Calculated properties

## Si, defect pair of a substitutional arsenic atom and a substitutional arsenic atom (As_Si–As_Si), charge 0, atom: As with 3 Si at 2.40 Å, part of the defect
r2SCAN ΔSCF results
remark: such values missed their lab check; one k-point can split like atoms by about 0.3 eV
core-level As 3d binding-energy shift (relative to As on Si's site at charge +1): -1.26 eV
initial-state part of the As 3d shift (relative to As on Si's site at charge +1): -1.30 eV
final-state (screening) part of the As 3d shift (relative to As on Si's site at charge +1): 0.04 eV